DFT results

When Ru(acac)2(CO)2* → Ru(CH3C(O)CHC(CH2)O)(acac)(CO)2* + H* on O-modified Ru(10-15) (O coverage 5.9 nm⁻²) (1.69 nm² cell, acac: acetylacetonate) is calculated with RPBE//rev-vdW-DF2 (remark: the layer rearranges into a higher form than its reference, and a lower one may exist; the search may have missed a lower arrangement of the layer; it binds differently on the clean surface), the ΔΔE_TS (covered − clean, each vs. gas phase) is 2.26 eV. We ran RPBE//rev-vdW-DF2 on the formation of CH2CH2OH* and H* from CH3CH2OH* on the Rh(111) slab with EtCp preadsorbed at a surface density of 1.9 nm⁻² (cell cross-section 1.57 nm^2) (remark: it binds differently on the clean surface; the clean surface's cell may differ in width) and found that its ΔΔE_TS (covered − clean, each vs. gas phase) is -0.04 eV. We ran RPBE//rev-vdW-DF2 on the reaction MoO2(acac)2* → MoO2(acac)* + acac* on Mo(110) precovered with 9.1 NH per nm² (1.75 nm² cell, acac: acetylacetonate) (remark: the layer has a lower arrangement that the search missed; the barrier may be too high, as the path starts above the reactants' lowest state; the layer rearranges into a higher form than its reference, and a lower one may exist; only an estimate, as no saddle converged) and found that its ΔΔE_TS (covered − clean, each vs. gas phase) is 3.85 eV. We ran RPBE//rev-vdW-DF2 on the reaction Ir(MeCp)(cod)* → Ir(cyclo[C(CH2)CHCHCHCH])(cod)* + H* on Ir(211) precovered with 7.7 CO per nm² (1.82 nm² cell, cod: 1,5-cyclooctadiene) (remark: it binds differently on the clean surface) and found that its ΔΔE_TS (covered − clean, each vs. gas phase) is 2.63 eV. When Ni(CO)4* → Ni(CO)3* + CO* on the (111) face of NiSi, Ni/Si-terminated, with 4.3 I nm⁻² preadsorbed (cell cross-section 1.16 nm^2) is calculated with r2SCAN+rVV10//rev-vdW-DF2 (remark: the same calculation in rev-vdW-DF2 missed its lab check on clean surfaces' barriers; it binds differently on the clean surface; the clean surface's value is doubtful), the ΔΔE_TS (covered − clean, each vs. gas phase) is 1.18 eV.